Calculated properties

Compound	Symmetry	measured	Method	Refractive index (RI)	Δn
potassium aluminum sulfate (KAl(SO4)2)	#148	KAl(SO4)2 (P321): refractive index = 1.545 (at 589 nm, only one index listed)	r2SCAN, of the electrons alone, at long wavelengths	1.542	0.011